DFT results

HSE run on Cs2GeSe3 (C2/m), neutral Se vacancy (site 1 of 3), 36-atom cell finished: average outward relaxation of the first-neighbor shell around the defect = -0.215 Å, maximum atomic displacement in the host lattice = 0.484 Å
r²SCAN run on Co4FeCuSe8 (I-4m2), neutral Se monovacancy (next to 3 Co and 1 Cu), 28-atom supercell (remark: not the ground state) finished: average outward relaxation of the first-neighbor shell around the defect = 0.206 Å, maximum atomic displacement in the host lattice = 0.463 Å
r²SCAN run on L12 AgCu3 (Pm-3m), neutral Ag vacancy, 32-atom cell finished: average outward relaxation of the first-neighbor shell around the defect = -0.078 Å, maximum atomic displacement in the host lattice = 0.078 Å
r²SCAN run on Al8CuCoRu6 (P4/mmm), neutral Ru monovacancy (site 4 of 4), 32-atom supercell finished: average outward relaxation of the first-neighbor shell around the defect = -0.009 Å, maximum atomic displacement in the host lattice = 0.056 Å
r²SCAN run on RuCu2O5 (C2/m), neutral Cu vacancy (5-fold site), 32-atom cell finished: average outward relaxation of the first-neighbor shell around the defect = 0.119 Å, maximum atomic displacement in the host lattice = 0.357 Å
r²SCAN run on AlPd14Nb (P4/mmm), neutral Nb on the Pd site (site 5 of 5), 32-atom supercell finished: average outward relaxation of the first-neighbor shell around the defect = -0.015 Å, maximum atomic displacement in the host lattice = 0.209 Å
r²SCAN run on InPd3 (P63/mmc), neutral In on the Pd site, 24-atom supercell finished: average outward relaxation of the first-neighbor shell around the defect = 0.021 Å, maximum atomic displacement in the host lattice = 0.162 Å
r²SCAN run on Al5GaP3Sb3 (Pmm2), neutral Al monovacancy (next to 4 P), 24-atom supercell finished: average outward relaxation of the first-neighbor shell around the defect = 0.090 Å, maximum atomic displacement in the host lattice = 0.196 Å
r²SCAN run on AuLaAs (P3m1), neutral La monovacancy, 27-atom supercell finished: average outward relaxation of the first-neighbor shell around the defect = 0.054 Å, maximum atomic displacement in the host lattice = 0.175 Å
r²SCAN run on Sc3C2Sb (P63/mmc), neutral C monovacancy, 36-atom supercell finished: average outward relaxation of the first-neighbor shell around the defect = 0.133 Å, maximum atomic displacement in the host lattice = 0.154 Å
r²SCAN run on Al2Ga3InAs6 (Pm), neutral Al monovacancy (site 1 of 2), 48-atom supercell finished: average outward relaxation of the first-neighbor shell around the defect = -0.172 Å, maximum atomic displacement in the host lattice = 0.378 Å
r²SCAN+D3(BJ) run on Pt2Sn2TaSe10 (P-3m1), neutral Ta on the Pt site, 45-atom supercell finished: average outward relaxation of the first-neighbor shell around the defect = 0.074 Å, maximum atomic displacement in the host lattice = 0.360 Å
r²SCAN run on ordered Sn0.0625Ge0.9375 (Amm2), neutral Ge monovacancy (site 8 of 11), 32-atom supercell finished: average outward relaxation of the first-neighbor shell around the defect = -0.263 Å, maximum atomic displacement in the host lattice = 0.305 Å
r²SCAN run on RhRu15 (Amm2), neutral Ru monovacancy (site 1 of 11), 48-atom supercell finished: average outward relaxation of the first-neighbor shell around the defect = -0.014 Å, maximum atomic displacement in the host lattice = 0.041 Å
HSE run on ScBi2S4Br (C2/m), neutral S-on-Bi antisite, 48-atom cell finished: average outward relaxation of the first-neighbor shell around the defect = -0.057 Å, maximum atomic displacement in the host lattice = 0.297 Å
r²SCAN run on Al7P6As (R3m), neutral Al vacancy (site 2 of 7), 56-atom cell finished: average outward relaxation of the first-neighbor shell around the defect = 0.044 Å, maximum atomic displacement in the host lattice = 0.302 Å
r²SCAN run on Ga4Cu3La2Ge (P-4m2), neutral Cu monovacancy (4-fold site), 40-atom supercell finished: average outward relaxation of the first-neighbor shell around the defect = 0.086 Å, maximum atomic displacement in the host lattice = 0.104 Å
r²SCAN run on Ga6N5As (Cm), neutral Ga monovacancy (site 2 of 6), 24-atom supercell (remark: doubtful: a label or description may not fit the structure that was computed) finished: average outward relaxation of the first-neighbor shell around the defect = 0.006 Å
r²SCAN run on Ba3ScTi2O9 (P-3m1), neutral Ba vacancy (site 1 of 2), 30-atom cell finished: average outward relaxation of the first-neighbor shell around the defect = 0.011 Å, maximum atomic displacement in the host lattice = 0.141 Å
r²SCAN run on Zr8La (I4/mmm), neutral Zr monovacancy (next to 1 La and 11 Zr), 27-atom supercell finished: average outward relaxation of the first-neighbor shell around the defect = -0.142 Å, maximum atomic displacement in the host lattice = 2.148 Å
r²SCAN+rVV10 run on ordered WSe1.5Te0.5 (Pmm2), neutral W monovacancy (site 4 of 4), 24-atom supercell finished: average outward relaxation of the first-neighbor shell around the defect = 0.009 Å, maximum atomic displacement in the host lattice = 0.252 Å
r²SCAN run on Sn2Ge3Si7 (Cm), neutral Sn monovacancy (next to 4 Si), 36-atom supercell finished: average outward relaxation of the first-neighbor shell around the defect = -0.374 Å, maximum atomic displacement in the host lattice = 0.673 Å
r²SCAN run on Ta2Ba2O7 (Cmcm), neutral Ba monovacancy (12-fold site), 44-atom supercell finished: average outward relaxation of the first-neighbor shell around the defect = 0.044 Å, maximum atomic displacement in the host lattice = 0.109 Å
r²SCAN run on YGaF6 (Fm-3m), neutral Ga vacancy, 32-atom cell finished: average outward relaxation of the first-neighbor shell around the defect = -0.051 Å, maximum atomic displacement in the host lattice = 0.051 Å
r²SCAN run on Zn5Pt6Zr (C2/m), neutral Zr on the Pt site (next to 4 Pt, 7 Zn and 1 Zr), 36-atom supercell finished: average outward relaxation of the first-neighbor shell around the defect = 0.058 Å, maximum atomic displacement in the host lattice = 0.190 Å
r²SCAN run on Sn5Ge3Si4 (Pm), neutral Sn monovacancy (site 2 of 5), 24-atom supercell finished: average outward relaxation of the first-neighbor shell around the defect = -0.263 Å, maximum atomic displacement in the host lattice = 0.524 Å
r²SCAN run on Hg2Cd4Se5Te (Cm), neutral Se monovacancy (site 3 of 5), 36-atom supercell finished: average outward relaxation of the first-neighbor shell around the defect = -0.121 Å, maximum atomic displacement in the host lattice = 2.091 Å
r²SCAN run on SnInNi2 (Pmm2), neutral Sn monovacancy (site 1 of 3), 24-atom supercell finished: average outward relaxation of the first-neighbor shell around the defect = 0.044 Å, maximum atomic displacement in the host lattice = 0.061 Å
GGA-PBEsol run on SrZrO3 (C2/m), neutral Zr vacancy, 40-atom cell finished: average outward relaxation of the first-neighbor shell around the defect = 0.214 Å, maximum atomic displacement in the host lattice = 0.770 Å
r²SCAN run on Mn4CrW (F-43m), neutral W on the Mn site, 24-atom supercell (remark: doubtful) finished: average outward relaxation of the first-neighbor shell around the defect = 0.071 Å, maximum atomic displacement in the host lattice = 0.079 Å
r²SCAN run on Ca2Cr3O8 (C2/m), neutral Ca vacancy, 26-atom cell finished: average outward relaxation of the first-neighbor shell around the defect = 0.126 Å, maximum atomic displacement in the host lattice = 0.246 Å
r²SCAN run on Sc2Pd8Te (P4/mmm), neutral Pd-on-Sc antisite, 33-atom cell finished: average outward relaxation of the first-neighbor shell around the defect = -0.006 Å, maximum atomic displacement in the host lattice = 0.021 Å